First-principles data

| compound | space group | theory | result |
|---|---|---|---|
| SrV4O9 | P4/n | r2SCAN+U | field gradient Vzz (Sr) 2.15 ×10²¹ V/m²; field gradient's asymmetry (Sr) 0.00; quadrupole coupling size (Sr) 15.9 MHz; highest NQR line (Sr) 2.64 MHz; field gradient Vzz (V) 6.89 ×10²¹ V/m²; field gradient's asymmetry (V) 0.62 |
| CeKSe4 | #125 | r2SCAN+rVV10 | electron density of states mass 4.4 m_e; effective density of conduction states at 300 K 2.3e+20 per cm³; distance to the next conduction band of its spin 0.00 eV; hole mass 29 m_e; hole density of states mass 16 m_e; effective density of valence states at 300 K 1.5e+21 per cm³ |
| Ga4SbAs3 | #215 | r2SCAN+rVV10 | mean Bader charge (Ga) 0.66 e; mean Bader charge (Sb) -0.41 e; mean Bader charge (As) -0.74 e |
| Ni4NbTi4P4 | #87 | DFT-r2SCAN | resistivity times mean free path along worst axis 17.3 ×10⁻¹⁶ Ω m² |
| MoH2Br8 | #12 | r2SCAN+rVV10 | nearest neighbours (H–Br) 1.45 Å; nearest neighbours (Mo–Br) 2.45 Å |
| Ga4AgRhY2 | #38 | DFT-r2SCAN | nearest neighbours (Ga–Ga) 2.52 Å; nearest neighbours (Rh–Ga) 2.64 Å; nearest neighbours (Ag–Ga) 2.68 Å; nearest neighbours (Y–Rh) 2.92 Å; nearest neighbours (Y–Ag) 2.97 Å |
| Sn3ZnNi4Y2 | #115 | DFT-r2SCAN | reflectance (450 nm) 39 %; reflectance (550 nm) 43 %; reflectance (633 nm) 57 %; reflectance (650 nm) 58 % |
| Ga2RhSr | #166 | DFT-r2SCAN | formation energy -0.64 eV per atom |
| CuAuGa | Ama2 | DFT-r2SCAN | electrons per atom (filled shells, Ga 4p) 2.5; band centre from the Fermi level (filled shells, Ga 4p) -4.36 eV |
| AlSc2 | #194 | DFT-r2SCAN | reflectance (450 nm) 42 %; reflectance (550 nm) 45 %; reflectance (633 nm) 50 %; reflectance (650 nm) 51 % |
| AgBSe2 | #9 | DFT-r2SCAN | electron density of states mass 1.4 m_e; effective density of conduction states at 300 K 4.2e+19 per cm³; distance to the next conduction band 1.50 eV; hole mass 0.88 m_e; hole density of states mass 0.95 m_e; effective density of valence states at 300 K 2.3e+19 per cm³ |
| Ga2In3Mg8 | #65 | DFT-r2SCAN | mean Bader charge (Mg) 1.45 e; mean Bader charge (In) -1.74 e; mean Bader charge (Ga) -3.17 e |
| CrRbCs2O4 | #5 | r2SCAN+U | quadrupole coupling size (Rb) 12.9 MHz; highest NQR line (Rb) 6.45 MHz; field gradient Vzz (Cr) 8.22 ×10²¹ V/m²; field gradient's asymmetry (Cr) 0.67; quadrupole coupling size (Cr) 29.8 MHz; highest NQR line (Cr) 16.0 MHz |
| Cu3LaGe | #63 | DFT-r2SCAN | electrons per atom (filled shells, La 5d) 2.3; band centre from the Fermi level (filled shells, La 5d) -2.33 eV; electrons per atom (filled shells, La 4f) 0.2; band centre from the Fermi level (filled shells, La 4f) -1.85 eV; electrons per atom (filled shells, Cu 3d) 9.7; band centre from the Fermi level (filled shells, Cu 3d) -2.86 eV |
| Sr2CoSbO6 | C2/m | DFT-HSE06 | calculated least direct gap 2.80 eV; calculated band gap with spin-orbit coupling 2.79 eV |
| CoTa2B2 | #71 | DFT-r2SCAN | quadrupole coupling size (Co) 22.2 MHz; highest NQR line (Co) 4.46 MHz; field gradient Vzz (B) 0.50 ×10²¹ V/m²; field gradient's asymmetry (B) 0.54; quadrupole coupling size (B) 0.487 MHz; highest NQR line (B) 0.255 MHz |
| HfCoF6 | #12 | r2SCAN+U+rVV10 | hole density of states mass 27 m_e; effective density of valence states at 300 K 3.5e+21 per cm³; distance to the next valence band of its spin 0.06 eV |
| Ti3Cr2La2Ba3O15 | #65 | DFT-HSE06 | sizes of the largest moments within atomic spheres (Cr) 2.38 μB |
| Al2La4O9 | #14 | DFT-r2SCAN | shear modulus 55.8 GPa; Young's modulus 145 GPa; Poisson ratio 0.30; density 5.28 g/cm³; hydrostatic bulk modulus 117 GPa; universal anisotropy index 0.09 |
| TiCsSe2S | #2 | r2SCAN+rVV10 | mean Bader charge (Cs) 0.82 e; mean Bader charge (Ti) 1.75 e; mean Bader charge (Se) -0.77 e; mean Bader charge (S) -1.02 e |
| monoclinic Ta6S | - | DFT-r2SCAN | elastic constant (C46) -14.9 GPa |
| C28H16Cu2F8N2O10 | #2 | r2SCAN+rVV10 | bulk modulus 24 GPa |
| KLiMgBr4 | P21/m | DFT-HSE06 | calculated least direct gap 5.21 eV; calculated band gap with spin-orbit coupling 5.15 eV |
| NbSeI | #160 | r2SCAN+rVV10 | electron effective mass 3.80 electron masses |
| BiAsO3 | #14 | DFT-r2SCAN | r2SCAN gap without the coupling 2.69 eV |
| C8H2O4Br4 | C2/m | r2SCAN+rVV10 | nearest neighbours (H–O) 1.02 Å; nearest neighbours (C–O) 1.22 Å; nearest neighbours (C–C) 1.39 Å; nearest neighbours (C–Br) 1.88 Å |
| TaTiO4 | #7 | r2SCAN+U | Curie temperature 7.3 K; mean field temperature 18 K; Curie Weiss temperature 18 K; magnon bandwidth 19 meV; spin wave stiffness 9.4 meV Å²; exchange stiffness 0.06 pJ/m |
| Sr8Sb5I | #82 | r2SCAN+rVV10 shifted to the HSE06 gap | calculated onset above band gap 0.14 eV; onset of direct absorption at 10 per μm 2.19 eV; direct absorption at 589 nm 5.7 per μm; efficiency of an ideal solar cell 0.5 μm thick by direct absorption 22.5 % |
| Ir5GaAl4 | P4/mmm | DFT-r2SCAN | formation energy -0.91 eV per atom |
| AgSrF6 | #2 | DFT-HSE06 | sizes of the largest moments within atomic spheres (Ag) 0.38 μB; sizes of the largest moments within atomic spheres (F) 0.23 μB |
| Sn3TlSr4 | #25 | DFT-r2SCAN | interband ε2 (3 eV) 9.9; interband ε2 (5 eV) 5.0 |
| Pt2SrO4 | #2 | DFT-r2SCAN | mean Bader charge (Sr) 1.64 e; mean Bader charge (Pt) 1.18 e; mean Bader charge (O) -1.00 e |